formula & system & functional & remark & Hf 4f7/2 binding energy (referenced to the vacuum level of the adsorbate-free surface, calibrated to one measured line) [eV] \\
\hline
HfO₂(1̄11) (monoclinic, clean surface) & surface Hf atom (bonded to 6 O, and to N of the adsorbate; 0.9 Å below the adsorbate-free surface's top heavy atom) beside the adsorbed product of the step SiH2(NEt2)2 → SiH2(NEt2)* + NEt2*, coverage = 0.76/nm2 & HSE06 ΔSCF on r2SCAN+rVV10 geometries & its lab check passed, but had no case like this; its calibration, in a metal, may not carry over; the product may have lower forms; less sure for a transition metal in a compound & 21.89 \\